First-principles data

sapphire (Al₂O₃), Co substituting for Al (Co_Al), neutral defect, directionally averaged / r²SCAN + T-matrix and Boltzmann transport (remark: this method missed its lab check) / κph (T = 300 K, n_def = 1 × 10¹⁷ cm⁻³) 39.5 W m-1 K-1 / phonon thermal conductivity at 300 K and a defect density of 1 × 10¹⁸ cm⁻³ 39.5 W m-1 K-1 / lattice thermal conductivity (LTC) with 1 × 10^19 defects/cm^3 at T = 300 K 39.2 W m-1 K-1 / phononic thermal conductivity at 300 K with 1 × 10²⁰ defects per cubic centimeter 36.7 W m-1 K-1 / lattice thermal conductivity κL (300 K, 1e21 defects/cm³) 26.2 W m-1 K-1